[DFT (r2SCAN)] monoclinic VMo₂ (P2₁/m): shortest interatomic distance involving Mo = 2.577 Å
[PBEsol+DMFT] cubic Mo₄MnGaSe₈ (F4̄3m): largest persistent d-electron local moment in the paramagnet = 3.295 μ_B, largest instantaneous d-shell magnetic moment = 3.456 μ_B
[HISS] La4Al2O (I4/mmm): calculated band-gap energy = 0.0 eV
[DFT (PBEsol)] MgMn4Se2Te3 (I-4m2), spins alternating (100) planes: magnetic moment per atom = 0.0 μB per atom